First-principles data

Q: What does DFT-LDA give for Zr2TiCo3Cu6 (Fmmm) (remark: doubtful: it includes the strain energy of another functional's geometry)?
A: The enthalpy of formation is -0.20 eV/atom.